Calculated properties

compound	symmetry	experiment	method	bulk modulus K [GPa]
bcc sodium	-	bulk modulus = 6.8 GPa (bcc, 298 K)	DFT-PBE	8
rocksalt lanthanum arsenide	Fm-3m, #225	bulk modulus = 92 GPa	DFT-PBE	67
CoPtNi	P3m1, #156	-	EAM (force field)	187
VReIrPt	Pmm2, #25	-	PET-MAD-S 1.6 (machine-learned potential)	257
MoNiSi	F-43m, #216	-	MACE-MPA-0 (machine-learned potential)	196
Li5TiNAs2	P4/mmm, #123	-	MACE-MPA-0 (machine-learned potential)	48
YSc3GaN5	R3m, #160	-	PET-OMat-S (machine-learned potential)	183
Ti4Cr4CN7	Amm2	-	MACE-MPA-0 (machine-learned potential)	177